Calculations on Zn2Ge2P2SbAs [#1] (biaxially strained by +2.4% in the (001) plane) with PBEsol yield a minimum optical phonon frequency ω_min at the Γ point (imaginary modes negative) of 69.28 cm^-1.
With PET-OMat-S (machine-learned potential), we obtain for TiSi5C6 [#156] a cell volume per atom of 11.0 Å³ per atom.
Calculations on Sc3In3Ga2N8 [P2/m] with PBEsol yield a cell volume per atom of 11.3 Å³ per atom.
Calculations on AgMgBi [#216] (at 3 gigapascals) with TASK yield an average DOS within approximately ±0.2 eV of the Fermi level of 0.090 states/eV per atom.